DFT results

Q: What does r2SCAN give for a Zn atom (bonded to 4 O; 2.39 Å from the defect) at interstitial H (charge +1; as a hydroxyl; nearest metals Zn at 2.2 Å, Zn at 2.4 Å, In at 2.5 Å, Ga at 2.7 Å and Ga at 2.8 Å) in am-InGaZnO4 (remark: not checked against measurements; a learned potential made the glass; without the cell's charged background, about 0.2 eV higher per unit of positive charge; with the core hole its sign may differ)?
A: The ΔEB(Zn 1s, initial state) with respect to the pristine-film Zn average is 0.09 eV and the Zn 1s binding energy shift in the initial-state approximation, relative to the same atom without the defect is -0.18 eV.